Ir2PdGa3(101) [P4/mmm], slab thickness = 8.4 Å by r²SCAN => work function 4.3 eV
HfZr2Rh2NiAl3(010) [Amm2], slab thickness = 12.1 Å by WC => density of states within about 0.2 eV of the Fermi level 0.764 states/eV per atom
ordered Zn0.5Hg0.5S [Pmc2_1] by Stillinger-Weber (force field) => energy of mixing from ZnS and HgS in the P63mc structure 11.28 meV/atom
MnFeCoPd [P4mm] by PET-OMat-S (machine-learned potential) (remark: doubtful: it relaxed to a cell whose proportions differ from the given one's by over 8%) => shear modulus (Hill average) 51.82 GPa, Young's modulus (Hill average) 137.1 GPa, elastic constant C11 174.8 GPa, elastic constant C12 87.30 GPa, elastic constant C13 122.5 GPa, elastic constant C33 152.5 GPa
AlGaTe5 [I-4] by mTASK => calculated band gap 2.0 eV
orthorhombic perovskite potassium niobium oxide, W_Nb center, 1/6 substitution by mBEEF => calculated widest gap near the Fermi level 1.936 eV, calculated gap between filled and empty levels 0.000 eV
Ti10CuSb5 [C2], V_Ti^0 center (6-fold site), 32-atom host supercell, chemical potentials taken from the elemental phases by PBEsol => defect formation energy 1.7 eV
NaBa4CuC2O10 [I-42m] by HISS => calculated widest gap near the Fermi level 3.561 eV, calculated gap between filled and empty levels 3.561 eV
HfPtZn [Cmcm], (100) surface, 4.3 Å film by SG4 (remark: doubtful: it includes the strain energy of another functional's geometry) => surface energy 2.1 J/m²
TaPt [P4/mmm], (110) surface, 17.8 Å film by MACE-MPA-0 (machine-learned potential) => surface energy 2.4 J/m²
ordered In0.6Al0.4P(010) [Cm], slab thickness = 6.1 Å by HSEsol => electron affinity 4.6 eV
HfRhSi [Pnma] by GAM => density of states within about 0.4 eV of the Fermi level 0.639 states/eV per atom